- Ge5SiC2 (P3m1, trigonal), neutral vacant Ge site (next to 3 Ge and 1 Si), 32-atom cell, from the pure elements: PBE (remark: doubtful: it includes the strain energy of another functional's geometry) formation energy E_f -0.95 eV
- Pt2Se3Te (P-3m1, trigonal), neutral vacant Se site (site 2 of 3), 36-atom cell, from the pure elements: PBE+D3(BJ) formation energy E_f 2.08 eV
- Li2TaNbO6 (R3), neutral Li-on-Nb antisite, 40-atom cell, from the pure elements: MACE-MPA-0 (machine-learned potential) formation energy E_f 11.41 eV
- Ga4SeS3 (P3m1, trigonal), neutral vacant S site (site 2 of 3), under -2.4% of biaxial strain in the (0001) plane, 32-atom cell, from the pure elements: SCAN (remark: doubtful: it includes the strain energy of another functional's geometry) formation energy E_f 3.05 eV
- CaF2 (Fm-3m), neutral Ca vacancy, 24-atom cell, F-rich: SevenNet-0+D3(BJ) (machine-learned potential) formation energy E_f 1.94 eV
- LaAu2Si2 (I4/mmm, tetragonal), neutral Si-on-Au antisite defect, 25-atom cell, from the pure elements: PET-OMat-S (machine-learned potential) formation energy E_f 1.33 eV
- Cd2SeTe (P2, monoclinic), neutral Te-on-Se antisite defect (site 2 of 2), 24-atom cell, from the pure elements: r²SCAN+D3(BJ) (remark: doubtful: it includes the strain energy of another functional's geometry) formation energy E_f 0.38 eV
- SnSi3Ge4 (Amm2, orthorhombic), neutral native Sn interstitial, 32-atom cell, from the pure elements: optB88-vdW (remark: doubtful: it includes the strain energy of another functional's geometry) formation energy E_f 3.45 eV